Simulation summary

According to r2SCAN, Ag6 Ga5 In1 in C2/m has a ρλ product along the least favorable axis of 12.4 ×10⁻¹⁶ Ω m².
At the r2SCAN level, Ga1 In2 Ru2 in P4/mbm shows a mean atoms-in-molecules (AIM) charge on Ru of -0.65 e, a mean atoms-in-molecules (AIM) charge on In of 0.51 e and a mean atoms-in-molecules (AIM) charge on Ga of 0.27 e.